Calculated properties

CF2/α-quartz SiO2(0001) (9.7 F nm⁻²) (molecular adsorbate, areal density 0.70 nm⁻²) was studied in r2SCAN+rVV10 (remark: at best metastable, as a reacted form is lower in r2SCAN+rVV10), where its q_ads (Bader, net) equals 0.03 e and its change in vacuum level on adsorption equals -0.19 eV.
Within r2SCAN+rVV10, W(NtBu)2(NMe2)2 adsorbed on hydroxylated bixbyite In2O3(111), with 3.4 bridging OH per nm² (molecular adsorbate, areal density 0.56 nm⁻²) (remark: not checked against measurements; a bond of the surface opens) is found to have an adsorption energy E_ads (negative = exothermic) of -1.93 eV.
Within binary-encounter-Bethe (BEB) theory on G0W0 levels//ωB97X-D3(BJ), gaseous BaF (name: barium monofluoride) (remark: not checked against measurements; too low, as an outer core shell is left out) is found to have a total ionization cross section at an incident electron energy of 50 eV of 6.94 Å², a total ionization cross section at an incident electron energy of 70 eV of 6.49 Å², a total ionization cross section at an incident electron energy of 100 eV of 5.83 Å², a total ionization cross section at an incident electron energy of 200 eV of 4.31 Å², a total ionization cross section at an incident electron energy of 500 eV of 2.47 Å² and a total ionization cross section at an incident electron energy of 1000 eV of 1.49 Å².
H at one N site 2.4 Å deep in the N-terminated ε-TaN(10-11) slab was studied in RPBE on rescaled rev-vdW-DF2 geometries (remark: the same calculation in rev-vdW-DF2 missed its lab check on pure metals; metastable, as the impurity lies lower away from the site), where its substitution energy (H taken from gaseous ½ H2, N returned to gaseous NH3 minus 3/2 H2) equals 2.00 eV and its E_segr from a like site at 4.8 Å depth to this site (negative if exothermic) equals -0.45 eV.
Within r²SCAN, a Zn atom (bonded to 4 O; 3.91 Å from the defect) at an O vacancy (charge +2; the missing O was bonded to 3 In and 1 Zn; nearest metals Zn at 2.1 Å, In at 2.5 Å, In at 2.6 Å, In at 2.8 Å and Zn at 3.1 Å) in amorphous In-Ga-Zn-O (In:Ga:Zn = 5:1:3) (remark: such values missed their lab check; a learned potential made the glass; includes a lasting rearrangement of the glass) is found to have a ⁶⁷Zn NMR quadrupolar coupling parameter C_Q of -21.8 MHz and an EFG tensor asymmetry of 0.80.
Within r²SCAN, an O atom (neighbours Zn at 1.95 Å (which has 4 O), Zn at 1.99 Å (3 O), In at 2.11 Å (5 O), In at 2.34 Å (6 O); 2.7 Å from the defect) at an O vacancy holding two H (charge 0; as two H on metals; the missing O was bonded to 1 In and 3 Zn; nearest metals Zn at 1.9 Å, Zn at 2.0 Å, In at 2.1 Å, Zn at 2.7 Å and Zn at 2.9 Å) in amorphous oxide of In and Zn in the atomic ratio 1:2 (remark: such values missed their lab check; a learned potential made the glass) is found to have an oxygen-17 quadrupolar coupling C_Q of 1.64 MHz and an EFG tensor asymmetry of 0.07.
the gas-phase ligand exchange WH2(O)Cl2 + AlH3 → WH3(O)Cl + AlH2Cl was studied in ωB97X-D3(BJ), where its ΔrS(298 K, 1 bar) equals 15.7 J/(mol K) and its zero-point energy difference (products minus reactants) equals 5.0 kJ mol⁻¹.
the reaction Rh(cod)(Cp)* → Rh(cod)* + (Cp)* on Rh(211) precovered with 7.9 O per nm² (1.78 nm² cell, cod: 1,5-cyclooctadiene) was studied in harmonic transition-state theory on RPBE//rev-vdW-DF2 (remark: the layer rearranges into a higher form than its reference, and a lower one may exist; may be too fast, as any rise to the separated fragments isn't counted), where its log10 of the reactive sticking probability at 300 °C, assuming no blocking by the layer equals -29.4.
Within r²SCAN, the (10-15)[1-210] symmetric tilt grain boundary in hcp Ti is found to have a d_min(Ti-Ti) of 2.49 Å.
perovskite BaZrO3 with 1 Y for Zr and 1 interstitial H in 8 formula units (lowest arrangement found, stress-free, space group P1, pseudocubic axes a ≤ b ≤ c) was studied in GGA-PBEsol (remark: not checked against measurements; the cell is polar, so this may be a frozen ferroelectric's response; includes local shifts around the defects), where its ionic polarisation using formal charges equals 2.4 μC cm⁻².
Within HISS, Ta on Hf's site in HfZrO4 (Pc) (net spin 1 μB at charge -2 and 0 μB at charge -3) (remark: one charge is never the lowest (negative U); a lower electronic state was found; such values missed their lab check) is found to have a Franck–Condon relaxation energy in charge state -2 after a vertical transition from charge state -3 of 1.27 eV, a mean number of phonons emitted (Huang–Rhys factor) on relaxing in charge state -2 from the charge -3 geometry of 45, a 1D effective phonon energy ħΩ, charge -2, -2/-3 CCD of 24 meV, a Franck–Condon relaxation energy in charge state -3 after a vertical transition from charge state -2 of 1.29 eV, a mean number of phonons emitted (Huang–Rhys factor) on relaxing in charge state -3 from the charge -2 geometry of 60 and a 1D effective phonon energy ħΩ, charge -3, -2/-3 CCD of 18 meV.
Within harmonic transition-state theory on optB88-vdW//rev-vdW-DF2, the reaction Ru(Me-amd)2(CO)2* → Ru(Me-amd)2(CO)* + CO* on Ru(10-15) precovered with 10.6 B per nm² (1.69 nm² cell, Me-amd: N,N'-dimethylacetamidinate) (remark: the same calculation in rev-vdW-DF2 missed its lab check on clean surfaces' barriers; the barrier may be far too high, as the path may not begin at the reactant's lowest pose; the saddle has no imaginary mode on a rigid slab; the surface itself rearranges; the search may have missed a lower arrangement of the layer; may be too fast, as any rise to the separated fragments isn't counted) is found to have a log10 of the reactive sticking coefficient at 300 °C of 0.0.